DFT results

palladium interstitial in amorphous Ni50Zr50 (initially placed in the largest voids and relaxed, averaged over sites) was studied in RPBE on r²SCAN geometries (remark: the same calculation in r2SCAN missed its lab check; a learned potential made the glass; single hops understate the barrier to diffusion), where its lowest single-hop migration barrier equals 0.90 eV.
Within r2SCAN, an extra Zr atom in amorphous W36Si14N50 (relaxed from the largest voids, mean over sites) (remark: this method missed its lab check; a learned potential made the glass; some hops don't start from their lowest state; other atoms move most in some hops; single hops understate the barrier to diffusion) is found to have a lowest single-hop migration barrier of 1.31 eV and a solution energy at the easiest hop's saddle against bulk Zr of -1.15 eV.
Within RPBE on r²SCAN geometries, rhenium interstitial in amorphous Cu50Zr50 (initially placed in the largest voids and relaxed, averaged over sites) (remark: the same calculation in r2SCAN missed its lab check; a learned potential made the glass; single hops understate the barrier to diffusion) is found to have a lowest single-hop migration barrier of 0.76 eV.
Within RPBE on r²SCAN geometries, an extra Y atom in amorphous TaB2 (relaxed from the largest voids, mean over sites) (remark: the same calculation in r2SCAN missed its lab check; a learned potential made the glass; single hops understate the barrier to diffusion) is found to have a lowest single-hop migration barrier of 3.43 eV and a solution energy at the easiest hop's saddle against bulk Y of 4.12 eV.
hafnium interstitial in amorphous Pd80Si20 (initially placed in the largest voids and relaxed, averaged over sites) was studied in PBEsol on r²SCAN geometries (remark: the same calculation in r2SCAN missed its lab check; a learned potential made the glass; other atoms move most in some hops; single hops understate the barrier to diffusion), where its lowest single-hop migration barrier equals 1.23 eV.
Within r2SCAN, gallium interstitial in amorphous Ti35Al15N50 (initially placed in the largest voids and relaxed, averaged over sites) (remark: this method missed its lab check; a learned potential made the glass; single hops understate the barrier to diffusion) is found to have a lowest single-hop migration barrier of 1.22 eV and a solution energy at the easiest hop's saddle against bulk Ga of 2.78 eV.
boron interstitial in amorphous Ru80P20 (initially placed in the largest voids and relaxed, averaged over sites) was studied in r2SCAN (remark: this method missed its lab check; a learned potential made the glass; some hops end in hardly any well; single hops understate the barrier to diffusion), where its lowest single-hop migration barrier equals 1.00 eV.
Within PBEsol on r²SCAN geometries, an extra Ge atom in amorphous Ta75Si25 (relaxed from the largest voids, mean over sites) (remark: the same calculation in r2SCAN missed its lab check; a learned potential made the glass; single hops understate the barrier to diffusion) is found to have a lowest single-hop migration barrier of 0.72 eV and a solution energy at the easiest hop's saddle against bulk Ge of 1.30 eV.
Within r2SCAN, palladium interstitial in amorphous ZrB2 (initially placed in the largest voids and relaxed, averaged over sites) (remark: this method missed its lab check; a learned potential made the glass; single hops understate the barrier to diffusion) is found to have a lowest single-hop migration barrier of 2.09 eV and a solution energy at the easiest hop's saddle against bulk Pd of 1.70 eV.
Within PBEsol on r²SCAN geometries, yttrium interstitial in amorphous WSi2 (initially placed in the largest voids and relaxed, averaged over sites) (remark: the same calculation in r2SCAN missed its lab check; a learned potential made the glass; other atoms move most in some hops; single hops understate the barrier to diffusion) is found to have a lowest single-hop migration barrier of 1.70 eV and a solution energy at the easiest hop's saddle against bulk Y of 0.36 eV.